Simulation summary

Q: What does GGA-PBEsol give for trigonal Pb5C3Ge2 (P3m1, no. 156)?
A: The crystallographic density Dx is 8.954 g/cm³, the average distance from each atom to its closest neighbor is 2.448 Å, the a is 3.685 Å, the unit cell dimension c is 19.19 Å and the mean distance between the Pb site and its first-shell neighbors is 2.458 Å.

Task: estimate the GGA-PBEsol result for Sn3In (Pm-3m).
Answer: crystallographic density Dx 7.433 g/cm³, average distance from each atom to its closest neighbor 3.338 Å, a 4.721 Å and mean distance d_avg of the 12 nearest atoms from the Sn site 3.338 Å

Task: estimate the GGA-PBE result for orthorhombic Ba8Sb2AsP (Amm2, no. 38).
Answer: crystallographic density Dx 4.843 g/cm³, average distance from each atom to its closest neighbor 3.426 Å, a 7.366 Å, b 7.318 Å, unit cell dimension c 18.42 Å and mean distance d_avg of the 9 nearest atoms from the Sb site 3.663 Å

Q: What does GGA-PBE give for orthorhombic AgInTeSe (I2_12_12_1, no. 24)?
A: The crystallographic density Dx is 5.584 g/cm³, the average distance from each atom to its closest neighbor is 2.711 Å, the a is 6.347 Å, the b is 6.427 Å, the unit cell dimension c is 12.52 Å and the mean distance d_avg of the 4 nearest atoms from the Te site is 2.812 Å.